Calculated properties

crystal & system & method & remark & result \\
\hline
bare (100) face of TiN & inhibitor layer of pentanenitrile (bound by BuCN → C5H8N* + ½ H2), 1.78 nm² periodic slab model & optB88-vdW//r2SCAN+rVV10 & r2SCAN+rVV10 missed its lab check on layers' densities and losses & saturation density of molecules, until sites are exhausted or further molecules bind over 0.5 eV more weakly than the first 2.8 molecules per nm² \\
bare Ru(0001) surface & inhibitor layer of benzenethiol (bound by PhSH → C6H5* + S* + ½ H2), 1.57 nm² periodic slab model & r2SCAN+rVV10 & this method missed its lab check on layers' densities and losses; the first product reacted further; this form may be reached only by further steps & saturation density of molecules, until sites are exhausted or further molecules bind over 2.0 eV more weakly than the first 1.9 molecules per nm² \\
a-Si$_3$N$_4$ slab terminated by NH$_2$ (4.3 nm⁻²) and NH (4.3 nm⁻²) & inhibitor layer of butanal (bound by butanal → C4H8O*, opening a bond of the surface), 1.16 nm² periodic slab model & HSE06-D3(BJ)//r2SCAN+rVV10 & r2SCAN+rVV10 missed its lab check on layers' densities and losses; one more molecule would fit; one patch of a glass that a learned potential made; the slab has a lower form; this layer may not form & saturation density of molecules, until sites are exhausted or further molecules bind over 0.5 eV more weakly than the first 0.9 molecules per nm² \\
a-SiO$_2$ with a surface OH coverage of 4.1 per nm² & inhibitor layer of benzaldehyde (bound by benzaldehyde + H* → C7H7O*), 1.45 nm² periodic slab model & ωB97M-V//r2SCAN+rVV10 & r2SCAN+rVV10 missed its lab check on layers' densities and losses; one patch of a glass that a learned potential made; the slab has a lower form; this layer may not form & saturation density of molecules, until sites are exhausted or further molecules bind over 0.5 eV more weakly than the first 3.4 molecules per nm² \\